Calculated properties

TASK run on monoclinic In₂ZnCu₂S₅ (Cm, No. 8) finished: computed excess of the least direct gap over the band gap in TASK = 0.00 eV
TASK run on Sr3Sc4O9 (R3) finished: computed excess of the least direct gap over the band gap in TASK = 0.02 eV
TASK run on In2TiO5 (Pnma) finished: computed excess of the least direct gap over the band gap in TASK = 0.02 eV
TASK run on monoclinic ScLiBr₄ (P2/m, No. 10) finished: computed excess of the least direct gap over the band gap in TASK = 0.02 eV
TASK run on Cs3IO5 (P4/nmm) finished: computed excess of the least direct gap over the band gap in TASK = 0.00 eV
TASK run on orthorhombic HgLiAsO₄ (Pnma, No. 62) finished: computed excess of the least direct gap over the band gap in TASK = 0.00 eV
TASK run on monoclinic TiGa₄O₈ (C2/m, No. 12) finished: computed excess of the least direct gap over the band gap in TASK = 0.01 eV
TASK run on ScSbO4 (Cmmm) finished: computed excess of the least direct gap over the band gap in TASK = 0.00 eV
TASK run on La2Zn2O5 (Pnma) finished: computed excess of the least direct gap over the band gap in TASK = 0.00 eV
TASK run on benitoite-type TiBaGe₃O₉ finished: computed excess of the least direct gap over the band gap in TASK = 0.07 eV
TASK run on orthorhombic Mg₇SiN₆ (Ibam, No. 72) finished: computed excess of the least direct gap over the band gap in TASK = 0.18 eV
TASK run on orthorhombic CuHoS₂ (Pnma, No. 62) (remark: 4f levels left out) finished: computed excess of the least direct gap over the band gap in TASK = 0.07 eV
TASK run on α-quartz SiO2 (P3221) finished: computed excess of the least direct gap over the band gap in TASK = 0.27 eV
TASK run on titanite-type AlCaSiO₄F finished: computed excess of the least direct gap over the band gap in TASK = 0.00 eV
TASK run on tetragonal AlGaHgS₄ (I-4, No. 82) finished: computed excess of the least direct gap over the band gap in TASK = 0.00 eV
TASK run on chalcopyrite BeSiN2 (I-42d) finished: computed excess of the least direct gap over the band gap in TASK = 0.00 eV
TASK run on orthorhombic GaInO₂ (Pbca, No. 61) finished: computed excess of the least direct gap over the band gap in TASK = 0.24 eV
TASK run on rhombohedral LaOF (R-3m, No. 166) finished: computed excess of the least direct gap over the band gap in TASK = 0.00 eV
TASK run on orthorhombic MgNa₂Te₂ (Ibam, No. 72) finished: computed excess of the least direct gap over the band gap in TASK = 0.00 eV
TASK run on monoclinic Mg₂Si₂As₃P (C2, No. 5) finished: computed excess of the least direct gap over the band gap in TASK = 0.00 eV
TASK run on B-Nb₂O₅ finished: computed excess of the least direct gap over the band gap in TASK = 0.14 eV
TASK run on trigonal BaGeTeO₆ (P312, No. 149) finished: computed excess of the least direct gap over the band gap in TASK = 0.16 eV
TASK run on C4O2N10 (P212121) finished: computed excess of the least direct gap over the band gap in TASK = 0.03 eV
TASK run on Ca7SiN6 (Pbcn) finished: computed excess of the least direct gap over the band gap in TASK = 0.00 eV
TASK run on monoclinic Ca₅Si₂N₆ (C2/m, No. 12) finished: computed excess of the least direct gap over the band gap in TASK = 0.02 eV
TASK run on monoclinic Ti₂Si₂O₇ (C2/m, No. 12) finished: computed excess of the least direct gap over the band gap in TASK = 0.00 eV
TASK run on Li2MgSiSe4 (Pmn21) finished: computed excess of the least direct gap over the band gap in TASK = 0.01 eV
TASK run on K2NiF4-type Ca2SiO4 (I4/mmm) finished: computed excess of the least direct gap over the band gap in TASK = 0.81 eV
TASK run on tetragonal AlGaSb₂ (P-4m2, No. 115) finished: computed excess of the least direct gap over the band gap in TASK = 0.20 eV
TASK run on orthorhombic RhSr₂BaO₅ (Immm, No. 71) finished: computed excess of the least direct gap over the band gap in TASK = 0.00 eV
TASK run on scheelite-type ReNaO₄ finished: computed excess of the least direct gap over the band gap in TASK = 0.00 eV
TASK run on perovskite SnCaO₃ finished: computed excess of the least direct gap over the band gap in TASK = 0.11 eV